Calculated properties

PET-OMat-S (machine-learned potential) predicts that a neutral Te vacancy (site 3 of 5) in Pb4Sn3Se2Te5 (space group Cm) (42-atom cell, from the pure elements) has a formation energy of 1.90 eV.